* AlGaPAs [Fmm2]: DFT (PBEsol) a-axis length 7.863 angstrom, cell parameter along the b axis 7.865 angstrom, c 22.25 angstrom
* PbCl2-type BaCl$_2$, neutral V$_{Cl}$ center (12-fold site), 24-atom cell: DFT (PBE) average outward displacement of the defect's nearest neighbors -0.073 angstrom, maximum atomic displacement in the host lattice 0.162 angstrom